Task: estimate the Boltzmann equation in r²SCAN+rVV10 result for Cs2Sn2O3 in Pnma.
Answer: relative coherence contribution to the lattice thermal conductivity at 300 K (BTE, r2SCAN) 12.88 %, mean relative spectral width of the phonon modes at 300 K from Boltzmann transport theory at the r²SCAN level 4.02 % and orientation-averaged phonon thermal conductivity at 300 K from r²SCAN Boltzmann transport calculations 1.11 W m-1 K-1

Q: What does r²SCAN give for L21 PrCu2In?
A: The heat of formation is -0.31 eV per atom.

Q: What does r²SCAN give for Li7NbO6 in R3, #146?
A: The highest principal lattice thermal conductivity (LTC) at 300 K from an r2SCAN phonon BTE calculation is 4.65 W m-1 K-1.

Task: estimate the r²SCAN+rVV10 result for Li2Zn2W2O9 in P-3c1, #165.
Answer: heat of formation -2.21 eV per atom

Q: What does an optimally tuned hybrid (PBE-based) give for Zn2GaO2N in P6_3mc, #186?
A: The tuned SR EXX fraction is 23.9 % and the spatial spread of the Wannier orbital on which the hybrid functional is tuned is 1.59 Å².

Q: What does r²SCAN give for hcp Fe in P6_3/mmc, #194?
A: The mass per unit volume is 7.62 g/cm3, the cohesive energy per atom is 4.50 eV per atom and the density of states at the Fermi energy is 1.037 per eV per atom.
In experiments on it, the density is 8.28 g/cm³ (ϵ (hcp), 300 K, high-pressure phase, extrapolated to zero pressure). In experiments on Fe (Im-3m), the cohesive energy is 4.28 eV per atom.

Task: estimate the HSE06+D3 result for CsPbBr3 in Pnma, #62.
Answer: heat of formation -1.44 eV per atom

Q: What does r²SCAN give for BaNb7O9 in P4/mmm, #123?
A: The r2SCAN λ⟨ω²⟩ with spin-orbit correction where applied is 351 meV² and the Allen–Dynes logarithmic average frequency is 27.8 meV.

Q: What does r²SCAN give for Sr2SnO4 in P4_2/ncm, #138?
A: The mass per unit volume is 5.71 g/cm3, the decomposition energy ΔE_d (compound minus competing phases) is -11 meV atom⁻¹ and the cohesive energy per atom is 5.24 eV per atom.

Q: What does Meep, on r²SCAN give for Th6Mn23-type Y6Fe23?
A: The 248 nm extinction ratio as a wire-grid polarizer is 21.2 dB and the TM transmittance of the wire-grid polarizer at 248 nm is 44 %.

Task: estimate the the bands' velocities (r²SCAN, with PBEsol's spin-orbit correction) result for FeSi-type RhSn.
Answer: ω_p (r2SCAN + SOC correction, if any) 1.81 eV

Q: What does HSE give for ordered CdTe0.8S0.2 in R3m, #160?
A: The calculated lowest direct bandgap is 1.13 eV.